Computed values

| Compound | System | Functional | Remark | net Mo loading per cycle at T = 100 °C [atoms/nm²] | net Mo loading per cycle at T = 200 °C [atoms/nm²] | net Mo loading per cycle at T = 300 °C [atoms/nm²] |
|---|---|---|---|---|---|---|
| MoCl$_4$ + O$_2$ + H$_2$ thermal ALD of Mo on an Mo(110) substrate, reactants dosed in the order listed | doses: 10 Pa for 2 s then 100 Pa for 10 s then 100 Pa for 10 s, with 5 s purges | a mean-field microkinetic model on optB88-vdW//rev-vdW-DF2 (worse than guessing on published processes) | this model missed its lab check; saturation is unsure, as dense layers rebuild the surface; no growth of Mo, with solid MoO2 favoured; that may be false, as this functional puts deposition too far uphill | 0.00 | 0.00 | 0.00 |